compound  system  theory  remark  result
SiOCH, modeled as methylated amorphous SiO2 with 2.8 Si-CH3 and 1.4 OH per nm²  reaction O-H* + HfCp2Cl2 → O-Hf(C5H5)2Cl* + HCl (HfCp2Cl2 = dichlorobis(cyclopentadienyl)hafnium), 1.45 nm² cell  r2SCAN+rVV10  one patch of a glass that a learned potential made; the slab may have a lower form  bond distance of the new Hf-O bond in the final state 1.99 Å
amorphous Ta2O5 with 4.7 OH per nm²  reaction HfCl4 → HfCl3* + Cl*, 1.27 nm² cell  r2SCAN+rVV10  one patch of a glass that a learned potential made; the slab has a lower form  bond distance of the new Hf-O bond in the final state 2.20 Å; bond distance of the new Cl-Ta bond in the final state 2.58 Å